| crystal | space group | case | method | remark | result | experiment |
|---|---|---|---|---|---|---|
| Y3Ge4 | Cmcm | - | PET-MAD-S 1.6 (machine-learned potential) | - | volume 22.3 Å³/atom | - |
| TaPt4 | I4/m | - | DFT-PBEsol | - | elastic constant C33 393.0 GPa; elastic constant C44 138.5 GPa; highest zone-centre vibration of the computed cell 157.3 cm⁻¹; Poisson's ratio (Hill average) 0.336; longitudinal speed of sound in a polycrystal 4.539 km/s; transverse speed of sound in a polycrystal 2.258 km/s | - |
| Pd3In | Pm-3m | - | DFT (LDA) | - | density of states within about 0.4 eV of the Fermi level 0.738 states/eV per atom | - |
| Y3NiIn5 | P-62m | (10-10)-oriented surface, 6.4 Å film | HSEsol | doubtful: it includes the strain energy of another functional's geometry | surface energy 1.20 J/m2 | - |
| Sr4SbTe2Cl | I4/mmm | - | DFT-PBEsol | - | hole mass (harmonic mean over directions) 0.409 m_e; shear modulus (Hill average) 19.88 GPa; Young's modulus (Hill average) 49.51 GPa; elastic constant C11 84.66 GPa; elastic constant C12 10.13 GPa | - |
| MgIrO4 | P21/c | - | MACE-MPA-0 (machine-learned potential) | - | shear modulus (Hill average) 62.33 GPa; Young's modulus (Hill average) 162.8 GPa; Poisson's ratio (Hill average) 0.306; longitudinal speed of sound in a polycrystal 5.667 km/s; transverse speed of sound in a polycrystal 2.995 km/s; elastic Debye temperature 445.9 K | - |
| Cs2CdTe2 | Ibam | - | DD-r2SCANH | - | computed band gap 3.43 eV | - |
| ZrTi6Ge4 | R-3m | - | PET-OMat-S (machine-learned potential) | - | elastic constant C44 51.96 GPa; Poisson's ratio (Hill average) 0.310; longitudinal speed of sound in a polycrystal 5.634 km/s; transverse speed of sound in a polycrystal 2.957 km/s; elastic Debye temperature 385.5 K | - |
| RhAl2 | Fm-3m | - | mBEEF | - | volume 16.3 Å³/atom | - |
| HgB2C8N8 | P-3m1 | nanosheet, 2 layers | HSE06+D3 | - | computed smallest direct gap 6.162 eV | - |
| InSnO2 | C2/m | - | DFT-r2SCAN | - | density of states within about 0.4 eV of the Fermi level 0.124 states/eV per atom; shear modulus (Hill average) 48.88 GPa; Young's modulus (Hill average) 129.2 GPa; Poisson's ratio (Hill average) 0.322; longitudinal speed of sound in a polycrystal 5.161 km/s; transverse speed of sound in a polycrystal 2.644 km/s | - |
| Ba2Pd6BSb | C2/m | neutral native B interstitial, 30-atom cell, from the pure elements | DFT-r2SCAN | - | defect formation energy 0.75 eV | - |
| Ba2Sr2Zn3F14 | P3 | - | DFT-r2SCAN | - | volume 14.4 Å³/atom | - |
| rutile WO2 | P42/mnm | (101) surface, 7.1 Å film | DFT-PBEsol | - | density of states within about 0.2 eV of the Fermi level 0.334 states/eV per atom | - |
| MgRuAs | Pnma | neutral O interstitial, 24-atom cell | r2SCAN+D3(BJ)-ATM | - | density of states within about 0.4 eV of the Fermi level 0.390 states/eV per atom | - |
| Mn3Al9Si | P63/mmc | Pb substituting for Al (13-fold site), 1 in 18 | DFT-r2SCAN | - | lattice constant a 7.551 Å; lattice constant c 7.764 Å; mean distance from the doped site to its 13 nearest neighbours 2.934 Å; change in volume per atom 3.215 % | - |
| SrPt4As6 | C2/c | Te substituting for As (site 1 of 3), 1 in 24 | DFT-PBEsol | - | substitution energy 0.65 eV | - |
| Mg3Y4Bi | R-3m | (11-20)-oriented surface, 13.3 Å film | DFT-PBEsol | - | surface energy 0.95 J/m2 | - |
| Sc3RuGa3Ge2 | P31m | neutral Ga-on-Ge antisite, 54-atom cell, from the pure elements | DFT-r2SCAN | - | defect formation energy 0.23 eV | - |
| Co2CuAl3 | P4/mmm | (110)-oriented surface, 10.0 Å film | DFT-PBEsol | - | surface energy 2.04 J/m2 | - |
| CdAs2 | P41212 | - | DFT-r2SCAN | - | energy of formation -0.15 eV/atom | CdAs2 (I4122): formation enthalpy -4.2 kcal/mol (298 K) |
| Nb6MoRu | I4/mmm | substitutional Ir on the Ru site, 1 in 4 | OFR2 | doubtful: it includes the strain energy of another functional's geometry | substitution energy -0.59 eV | - |
| V3P | I-4 | (110)-oriented surface, 13.1 Å film | optB88-vdW | doubtful: it includes the strain energy of another functional's geometry | surface energy 2.26 J/m2 | - |
| TaPt5 | C2/m | - | SevenNet-0 (machine-learned potential) | - | energy of formation -0.52 eV/atom | - |